Compound & System & Theory & Remark & one third of the trace of the 177Hf hyperfine tensor A, atom with the most spin, charge state +2 [MHz] \\
\hline
an O vacancy with added H near the interface of monoclinic HfO2(001) on amorphous SiO2 & 1.5 Å into the monoclinic HfO2 from interface 1 & HSE06 & one site in one model; the passivant doesn't stay bonded at the defect; the defect moves or rebonds away from this site; its depth differs with its charge; this method missed its lab check & 258.7 \\